Ba2GaAsP (Pmmn) | SCAN+rVV10 | mean density of states in a window of roughly ±0.4 eV centred on E_F 0.298 states/eV per atom
Sc3BiTe2, (001)-oriented slab, approximately 12 Å thick, indexed in the ordered unit cell, with S on the outermost Te sites | mBEEF | mean density of states in a window of roughly ±0.2 eV centred on E_F 0.860 states/eV per atom
orthorhombic MnWPtNi (No. 47) | PBEsol | mean density of states in a window of roughly ±0.4 eV centred on E_F 0.822 states/eV per atom | degree of spin polarisation around E_F -19.34 % | max. atomic spin moment m_s 1.618 Bohr magnetons | m_L (most magnetic element) 0.046 Bohr magnetons
monoclinic Rh8Pt3 (No. 12), Fe at the Rh position (FeRh) (site 1 of 4), 1-in-24 replacement | r2SCAN | substitution energy -0.66 eV
ilmenite MgTiO3, Ir at the Mg position (IrMg), 1-in-8 replacement | LDA+U (remark: doubtful) | calculated maximum gap around the Fermi energy 1.525 eV; vs experiment: undoped MgTiO3 (geikielite, R-3): band gap 3.7 eV
monoclinic Ga7PAs6 (No. 8), neutral vacant Ga site (VGa) (site 6 of 7), supercell size: 42 atoms, reference: pure elements | SOGGA (remark: doubtful: it includes the strain energy of another functional's geometry) | energy of formation 3.11 eV
Al4CO4 (Cmc21), In substituting for Al (site 2 of 3), 1 in 24 | HSE06 | unit-cell edge length a 5.754 angstrom | lattice constant b 8.657 angstrom | cell parameter along the c axis 9.158 angstrom | ⟨d⟩ from the doped site to its 4 NNs 2.066 angstrom | relative change in mean atomic volume 2.270 %
Chevrel phase CaMo6Se8 | PBEsol | mean density of states in a window of roughly ±0.4 eV centred on E_F 0.443 states/eV per atom
tetragonal RbLiZnO2 (No. 119) | PBEsol+D3(BJ) (remark: doubtful: it includes the strain energy of another functional's geometry) | heat of formation -1.65 eV/atom
SbP (R3m), sheet, 1 layer | r2SCAN+D3(BJ) | average nearest-neighbor distance 2.565 angstrom | thickness excluding van der Waals radii 1.417 angstrom | unit-cell edge length a 3.704 angstrom
M-YTaO4 (C2/c), Na substituting for Y, 1 in 4 | r2SCAN | unit-cell edge length a 6.999 angstrom | lattice constant b 10.95 angstrom | cell parameter along the c axis 5.063 angstrom | ⟨d⟩ from the doped site to its 8 NNs 2.488 angstrom | relative change in mean atomic volume 1.293 %
monoclinic NbPd5 (No. 12), Pt at the Pd position (PtPd) (site 2 of 3), with 3.33% platinum | rMS-RPBEl | mean density of states in a window of roughly ±0.4 eV centred on E_F 0.786 states/eV per atom
EuCrO3, (001) film, about 8 Å thick, with Se for the outermost O | PBEsol | magnetization M 1.80 μ_B/atom
orthorhombic Ga2AlP3 (No. 22) | PBEsol | theoretical density 4.486 g/cm3 | average nearest-neighbor distance 2.477 angstrom | unit-cell edge length a 2.791 angstrom | lattice constant b 6.765 angstrom | cell parameter along the c axis 20.34 angstrom | P–neighbour distance averaged over the 6 closest atoms 2.593 angstrom
Sc4PdIn3, (110)-oriented slab, approximately 9 Å thick, indexed in the ordered unit cell, with Al on the outermost In sites | HSE06 | calculated bandgap energy 0.00 eV
monoclinic TlZnCl3 (No. 12), neutral vacant Tl site (VTl), supercell size: 30 atoms, reference: pure elements | r2SCAN (remark: doubtful: it includes the strain energy of another functional's geometry) | energy of formation 3.14 eV
Zn3S2Se (P31m), Sb substituting for Zn (next to 4 S), 16.7% Sb | CAM-B3LYP (remark: doubtful: the cells may be in different spin or electronic states, so their differences needn't come from the stated change) | total spin magnetic moment of the cell 0.000 Bohr magnetons | max. atomic spin moment m_s 0.000 Bohr magnetons
AgCu4 (P4/nmm), (110) surface, 7.6 Å film | r2SCAN (remark: doubtful: this method may have relaxed the cell to another structure than the given one) | mean density of states in a window of roughly ±0.2 eV centred on E_F 0.245 states/eV per atom
GeBiTe3 (P-31m), sheet, 4 layers | r2SCAN+D3(BJ)-ATM | electron affinity (EA) 4.34 eV
tetragonal Ba2PdO2F2 (No. 139), K at the Ba position (KBa), 1-in-10 replacement | BLYP (remark: doubtful: it includes the strain energy of another functional's geometry) | substitution energy 3.52 eV
rhombohedral OsTlO3 (No. 148) | PBEsol (remark: doubtful: the gap is so narrow that the bands may be crossed or inverted) | calculated lowest direct band-gap energy E_dir 0.196 eV
alpha′-Ga2S3 (No. 9), Na at the Ga position (NaGa) (site 1 of 2), with 25% sodium | HSE06 | unit-cell edge length a 11.35 angstrom | lattice constant b 6.982 angstrom | cell parameter along the c axis 6.804 angstrom | ⟨d⟩ from the doped site to its 4 NNs 2.891 angstrom | relative change in mean atomic volume 5.714 %
trigonal AuCuSn2 (No. 164), neutral vacant Cu site (VCu) (next to 1 Au, 1 Cu and 6 Sn), supercell size: 36 atoms, reference: pure elements | r2SCAN | energy of formation 0.34 eV
rhombohedral Y3ScO6 (No. 148), Ta at the Sc position (TaSc) (site 2 of 2), 1-in-4 replacement | HSE06 | calculated maximum gap around the Fermi energy 4.470 eV | calculated gap between the highest occupied and lowest unoccupied levels 1.242 eV | total spin magnetic moment of the cell 2 Bohr magnetons | max. atomic spin moment m_s 1.304 Bohr magnetons